When Cl$_{6}$K$_{2}$LiTb (P2$_{1}$/c, #14) is calculated with r2SCAN+rVV10, the effective electron mass in the b direction is 5.5 m_0, the effective mass of electrons at an angle of 15° to the normal of the ab plane is 7.0 m_0 and the m$_{e}$* (15° from [100]) is 16 m_0.
When C$_{17}$H$_{10}$ClF$_{4}$N$_{3}$ (P$\bar{1}$, #2) is calculated with r2SCAN+rVV10, the electron effective mass at 32° from the normal to the bc plane is 9.5 m_0, the conduction-band effective mass at 15° from [1$\bar{1}$1] is 20 m_0 and the conduction-band effective mass at 12° to the b direction is 37 m_0.